LDA on r2SCAN+rVV10 geometries gives a freestanding HfO2 membrane with (001) faces and 6 cation layers, derived from the polar oIII polymorph (Pca2_1) (polar axis [001], 1×2 slab with 2 OH⁻ added to the positively poled face and 2 H⁺ to the negatively poled face, 2 Hf replaced by Sc and 1 O removed per 52 Å² cell, Sc in the outermost cation layer of the negatively poled face) (remark: the same calculation in r2SCAN+rVV10 missed its lab check) a segregation energy from the film's middle (negative if favorable) of -0.485 eV per Sc.